compound; symmetry; method; result
Nb5Ta2Ti5; C2/m; r2SCAN; "average net Bader charge per Ti atom 0.84 e; average net Bader charge per Ta atom -0.63 e; average net Bader charge per Nb atom -0.59 e"
Co2MnZn; P4/mmm; r2SCAN; "average net Bader charge per Mn atom 0.50 e; average net Bader charge per Co atom -0.29 e; average net Bader charge per Zn atom 0.08 e"
InIrNiZn; F-43m; r2SCAN; "average net Bader charge per Ni atom -0.05 e; average net Bader charge per Ir atom -1.12 e; average net Bader charge per Zn atom 0.46 e; average net Bader charge per In atom 0.71 e"
P3Pd7; R-3; r2SCAN; "average net Bader charge per Pd atom 0.00 e; average net Bader charge per P atom 0.00 e"
C6H8AgN3O2; P21; r2SCAN+rVV10; "average net Bader charge per Ag atom 0.54 e; average net Bader charge per C atom 0.66 e; average net Bader charge per O atom -1.29 e; average net Bader charge per N atom -1.26 e; average net Bader charge per H atom 0.23 e"
CuFe4Zn4; I4/mmm; r2SCAN; "average net Bader charge per Fe atom 0.08 e; average net Bader charge per Cu atom -0.26 e; average net Bader charge per Zn atom -0.01 e"
Al2CuTi; P4/mmm; r2SCAN; "average net Bader charge per Ti atom 0.73 e; average net Bader charge per Cu atom -1.46 e; average net Bader charge per Al atom 0.37 e"
FeO7P2Zn; P-1; r2SCAN+U; "average net Bader charge per Zn atom 1.47 e; average net Bader charge per Fe atom 1.54 e; average net Bader charge per P atom 3.90 e; average net Bader charge per O atom -1.54 e"
MnAl5; P-62m; r2SCAN; "average net Bader charge per Mn atom -0.72 e; average net Bader charge per Al atom 0.14 e"
HfLaO11Ta3; C2; r2SCAN; "average net Bader charge per La atom 2.25 e; average net Bader charge per Hf atom 2.75 e; average net Bader charge per Ta atom 3.06 e; average net Bader charge per O atom -1.29 e"
FeNiAs; P4/nmm; r2SCAN; "average net Bader charge per Fe atom 0.42 e; average net Bader charge per Ni atom 0.05 e; average net Bader charge per As atom -0.47 e"
C2Cl9La5; P-1; r2SCAN; "average net Bader charge per La atom 1.92 e; average net Bader charge per C atom -1.34 e; average net Bader charge per Cl atom -0.77 e"
scandium(III) tellurite (Sc2(TeO3)3); P6_3/m; r2SCAN; "average net Bader charge per Sc atom 2.16 e; average net Bader charge per Te atom 2.35 e; average net Bader charge per O atom -1.26 e"
C10H9NO6Zn; P-1; r2SCAN+rVV10; "average net Bader charge per N atom -1.17 e; average net Bader charge per H atom 0.22 e; average net Bader charge per Zn atom 1.40 e; average net Bader charge per C atom 0.53 e; average net Bader charge per O atom -1.27 e"
Au2O7Se2; Pba2; r2SCAN+rVV10; "average net Bader charge per Au atom 1.26 e; average net Bader charge per Se atom 2.10 e; average net Bader charge per O atom -0.96 e"
As3Ca2GaNi4; P-4m2; r2SCAN; "average net Bader charge per Ca atom 1.40 e; average net Bader charge per Ni atom -0.22 e; average net Bader charge per Ga atom 0.17 e; average net Bader charge per As atom -0.70 e"
InLa3Ni8; R3m; r2SCAN; "average net Bader charge per La atom 1.17 e; average net Bader charge per Ni atom -0.47 e; average net Bader charge per In atom 0.22 e"
AuCa2IrN; P4/mmm; r2SCAN; "average net Bader charge per Ca atom 1.43 e; average net Bader charge per Ir atom -0.28 e; average net Bader charge per Au atom -1.19 e; average net Bader charge per N atom -1.38 e"
BaNb7O9; P4/mmm; r2SCAN; "average net Bader charge per Ba atom 1.61 e; average net Bader charge per Nb atom 1.46 e; average net Bader charge per O atom -1.32 e"
La4Rh3Si; Pmm2; r2SCAN; "average net Bader charge per La atom 1.29 e; average net Bader charge per Rh atom -1.38 e; average net Bader charge per Si atom -1.03 e"
Al4V5Zn; P4/mmm; r2SCAN; "average net Bader charge per V atom 0.32 e; average net Bader charge per Zn atom -0.59 e; average net Bader charge per Al atom -0.25 e"
LaNi2Sn2; I4/mmm; r2SCAN; "average net Bader charge per La atom 1.55 e; average net Bader charge per Ni atom -0.49 e; average net Bader charge per Sn atom -0.28 e"
CMo2Si2Y; P4/mmm; r2SCAN; "average net Bader charge per Y atom 1.78 e; average net Bader charge per Mo atom 0.56 e; average net Bader charge per Si atom -0.68 e; average net Bader charge per C atom -1.55 e"
BaIn2PdPt; P4/nmm; r2SCAN; "average net Bader charge per Ba atom 1.31 e; average net Bader charge per Pd atom -0.78 e; average net Bader charge per Pt atom -1.37 e; average net Bader charge per In atom 0.42 e"